Calculated properties

InAl₄N₅ (Cmc2₁, orthorhombic) was studied in HSEsol, where its net moment equals 0.0 μB per atom.
Li11Ga4C24 (P-3m1) was studied in r2SCAN meta-GGA, where its energy of formation equals -0.1 eV per atom.
Within DFT (PBEsol), the (311) face of Zr₇ReN₈ (Fm3̄m, cubic) is found to have a surface energy of 2.1 J/m².
Rb₂GeO₃ (Cmc2₁, orthorhombic) was studied in HISS, where its calculated band gap by HISS equals 5.53 eV and its calculated excess of the least direct gap over the band gap by HISS equals 0.11 eV.
Measurements on Cs2GeSe3 (monoclinic) find a density of 4.248 g/cm³ (X-ray density). Cs₂GeSe₃ (C2/m, monoclinic) was studied in r2SCAN meta-GGA, where its density equals 4.11 g/cm³, its energy above competing phases equals -32 meV/atom and its cohesive energy equals 3.21 eV/atom.
Within r2SCAN+U, Ti₄VO₈ (P1, triclinic) is found to have a volume of 11 Å³ per atom.
HfZrN2IBr (P2) was studied in r2SCAN meta-GGA, where its energy of formation equals -1.8 eV per atom.
AuIn₂S₃Cl (R3̄m, rhombohedral) was studied in r2SCAN+rVV10, where its volume equals 23 Å³ per atom.
The (110) surface of GeMoO4 (P2/c) was studied in r2SCAN+U, where its ionization potential equals 6.9 eV.
Cd2InGaGe2N6 (P1) (carriers: electrons) was studied in HSE06 hybrid DFT, where its least vertical distance from the electrons' band to the next, near its edge, in HSE06, up to 5 eV equals 2.63 eV.
Within r2SCAN meta-GGA, LaPrNi₈Ru₂ (Pmm2, orthorhombic) (remark: 4f moments left out) is found to have a net moment of 0.6 μB per atom.
BaZn₃O₄ (P2₁/m, monoclinic) was studied in r2SCAN+rVV10, where its bulk modulus equals 88 GPa.
Zr2NF2 (P-3m1) was studied in r2SCAN meta-GGA, where its density equals 5.94 g/cm³, its energy above competing phases equals 136 meV/atom, its cohesive energy equals 6.28 eV/atom and its states at Fermi level equals 0.20 per eV per atom.
LuYO3 (R-3) was studied in HSE06+D3, where its volume equals 14 Å³ per atom.
Within r2SCAN meta-GGA, AgCu2O4 (C2/m) is found to have a volume of 11 Å³ per atom.
Within r2SCAN+rVV10, Ga₃AlSbAs₃ (P3m1, trigonal) is found to have a shear modulus of 42 GPa and a Young's modulus of 105 GPa.